Computed values

A C atom (bonded to H and 2 C, and to Ga of the surface) of intact adsorbed InCp on amorphous InGaZnO4 with 6.9 OH per nm² (coverage 0.86 per nm²) was studied in PBEsol ΔSCF on r2SCAN+rVV10 geometries (remark: its lab check passed, but had no case like this; one small patch, and a learned potential made the glass; the surface is metastable, as it has a lower form; partly dissociated, with a bond stretched by over 18%), where its core-level C 1s binding energy (from the vacuum level of the adsorbate-free surface, calibrated to one measured line) equals 288.67 eV.
The reaction NH2(surface) + HBr(g) → Br(surface) + NH3(g) on β-Si3N4(0001) terminated by 6.0 NH2 and 6.0 NH per nm², after substitution of 4.0 NH2 per nm² by Br (1.50 nm² surface cell) was studied in HSE06//r2SCAN+rVV10 (remark: not checked against measurements), where its mean reaction energy (from zero up to this coverage) equals -0.31 eV and its mean reaction energy (from 2.0 per nm² up to this coverage) equals -0.23 eV.
Within r2SCAN ΔSCF on r2SCAN+rVV10 geometries, a Si atom (bonded to 3 H and N; one of 2 alike) of intact adsorbed trisilylamine on bare (001) surface of C54-TiSi2 (adsorbed at an areal density of 0.64/nm²) (remark: not checked against measurements; the thin slab distorts; the surface is metastable, as it has a lower form; at best metastable, as a reacted form is lower; a bond of the surface opens) is found to have a core-level Si 2p3/2 binding-energy shift (relative to Si bonded to 3 H and N in gaseous SiH3(NSi2H6), after adding the adsorbate-free surface's work function) of -1.94 eV, an initial-state part of the Si 2p3/2 shift (relative to Si bonded to 3 H and N in gaseous SiH3(NSi2H6), after adding the adsorbate-free surface's work function) of 0.39 eV and a final-state (screening) part of the Si 2p3/2 shift (relative to Si bonded to 3 H and N in gaseous SiH3(NSi2H6), after adding the adsorbate-free surface's work function) of -2.33 eV.
The reaction SiH4(g) → SiH3* + H* (dissociative adsorption) at two neighbouring atoms of a step's edge (bare Si and bare Si) on otherwise H-covered Si(001)-(2×1) with SB steps (nonrebonded) (4.73 nm² surface cell) was studied in r2SCAN+rVV10 (remark: not checked against measurements), where its adsorption energy before reaction (negative if bound) equals -0.21 eV and its reaction energy (from the separated reactants to the product) equals -2.29 eV.